First-principles data

Calculations on Na on Ga's site in wurtzite GaN [P63mc] (charge +1, spin 3/2, about C3v symmetry, nucleus: Ga with 4 N at 1.92 to 1.96 Å, 1.96 Å from the atom with the most spin, mean of 3 alike) with HSE yield a ⁶⁹Ga quadrupole coupling constant of 15.7 MHz, a quadrupolar asymmetry parameter η_Q of 0.56, an integrated spin magnetization in the atom's Voronoi volume of -0.004 electrons, an atomic s spin population ρ_s (PAW sphere) of -0.005 electrons, a local p-channel spin population (PAW-sphere projection) of -0.009 electrons and an atomic d spin population ρ_d (PAW sphere) of 0.009 electrons.
With PBEsol on HSE06 geometries, we obtain for a Co substitutional on Ga in β-Ga2O3 (charge -1, spin 3/2, on the Ga site with 6 O at a mean 2.00 Å, about Cs symmetry, nucleus: Ga with 4 O at 1.81 to 1.87 Å, 3.34 Å from the atom with the most spin, mean of 2 alike) a ⁶⁹Ga quadrupole coupling constant of 18.9 MHz and an integrated spin magnetization in the atom's Voronoi volume of 0.004 electrons.
Calculations on a Tc substitutional on Ga in monoclinic Ga1 In1 O4 Zn1 [P2/m] (Ga and Zn ordered in rows, charge +3, spin 1/2, about Cs symmetry, nucleus: Ga with 4 O at 1.84 to 1.91 Å, 3.3 Å from the atom with the most spin) with HSE yield a ⁶⁹Ga quadrupole coupling constant of 11.5 MHz, a quadrupolar asymmetry parameter η_Q of 0.58, an integrated spin magnetization in the atom's Voronoi volume of 0.005 electrons, an atomic s spin population ρ_s (PAW sphere) of 0.002 electrons, a local p-channel spin population (PAW-sphere projection) of 0.003 electrons and an atomic d spin population ρ_d (PAW sphere) of 0.001 electrons.